Simulation summary

DFT-LDA run on wurtzite AlN co-doped with Ca (8.33% of cation sites) and Si (8.33% of cation sites), (0001)-oriented film at +3% biaxial strain, single Al40Ca4Si4N48 special quasirandom structure, monodomain (remark: the same calculation in r2SCAN+rVV10 missed its lab check) finished: effective d33 of a film clamped by its substrate, along the film normal = 9.43 pm/V
DFT-LDA run on wurtzite GaN with Zn on 8.33% of the cation sites and Si on 8.33% of the cation sites, (0001) film at +2% biaxial strain, one quasi-random Ga40Zn4Si4N48 cell, single domain (remark: the same calculation in r2SCAN+rVV10 missed its lab check) finished: effective d33 of a film clamped by its substrate, along the film normal = 2.87 pm/V